At the DFT-PBEsol level, the (110) surface plane of yttrium niobium carbide (Y2Nb2C3) (C2/m, no. 12) (9.7 Å thick film) shows a near-Fermi-level density of states (DOS, window half-width ≈ 0.2 eV) of 0.523 states/eV per atom. At the DFT-HSE06 level, the (100) surface of SrIn2Bi (Pmmn) (9.7 Å film) shows a near-Fermi-level density of states (DOS, window half-width ≈ 0.2 eV) of 0.263 states/eV per atom. At the rMS-RPBEl level, the (100) surface of Lu2Au2In (P4/mbm) (7.7 Å film) (remark: doubtful) shows a near-Fermi-level density of states (DOS, window half-width ≈ 0.2 eV) of 0.647 states/eV per atom. According to DFT-PBEsol, intermetallic ZrRuNiIn (F-43m, no. 216) has a near-Fermi-level density of states (DOS, window half-width ≈ 0.2 eV) of 0.739 states/eV per atom and an average Fermi velocity of 3.628 10⁵ m/s. According to DFT-r2SCAN, the (100) surface of Ti2CoIn (C2/m) (6.2 Å film) has a near-Fermi-level density of states (DOS, window half-width ≈ 0.2 eV) of 0.709 states/eV per atom. At the r2SCAN+rVV10 level, intermetallic Fe2ZnAl (I-4m2, no. 119) shows a near-Fermi-level density of states (DOS, window half-width ≈ 0.2 eV) of 0.530 states/eV per atom, an average Fermi velocity of 4.487 10⁵ m/s, a near-EF spin polarization of -49.10 % and a largest local spin magnetic moment μ_spin of 2.666 Bohr magnetons. According to WC, the intermetallic MgY5Sc4(110) surface (P4/mmm, no. 123) (7.3 Å thick film) has a near-Fermi-level density of states (DOS, window half-width ≈ 0.2 eV) of 2.112 states/eV per atom. Experimentally, Mn2As (Cu2Sb (C38) type, P4/nmm) has an ordered moment of 3.7 μB (for Mn, 298 K, A site, neutron diffraction). At the DFT-PBEsol level, manganese arsenide (Mn2As) (F-43m, no. 216) (remark: doubtful) shows a near-Fermi-level density of states (DOS, window half-width ≈ 0.2 eV) of 0.577 states/eV per atom, an average Fermi velocity of 2.729 10⁵ m/s, a near-EF spin polarization of 99.14 % and a largest local spin magnetic moment μ_spin of 2.154 Bohr magnetons.